DFT results

crystal & symmetry & system & theory & remark & result \\
\hline
monoclinic gallium oxide & - & Sb incorporated on the Ga sublattice, Ga site with O coordination number 6 and average bond distance 2.00 Å, supercell moment 1 μB for charge +1, 0 μB for charge 0 & r²SCAN & one charge is never the lowest (negative U); the host also self-traps holes; such barriers missed their lab check, and real ones can be far lower & classical hole trapping barrier from configuration-coordinate potential energy curves, defect charge 0 before capture 0.51 eV \\
4H-SiC & P63mc & N on C's site next to a vacancy of Si, on the hexagonal site of C and the quasi-cubic site of Si, net spin 1 μB at charge 0 and 2 μB at charge -1 & HSE06 & may be a broken-symmetry spin state; such barriers missed their lab check, and real ones can be far lower & classical barrier for electron capture at charge state 0 (configuration-coordinate diagram) 2.23 eV; nonradiative electron capture barrier in the Marcus approximation, charge state 0 before capture 1.91 eV; classical hole trapping barrier from configuration-coordinate potential energy curves, defect charge -1 before capture 1.37 eV; activation barrier for capture of a hole at charge -1, Marcus model 1.31 eV \\
alpha-quartz silica & P3$_{2}$21 & Zr-vacancy pair ($\mathrm{Zr_{Si}}$–$\mathrm{V_{Si}}$), net magnetization 1 μB (q = +1), 0 μB (q = 0) & r²SCAN & from an extrapolated curve; such barriers missed their lab check, and real ones can be far lower & classical hole trapping barrier from configuration-coordinate potential energy curves, defect charge 0 before capture 0.17 eV; activation barrier for capture of a hole at charge 0, Marcus model 0.21 eV \\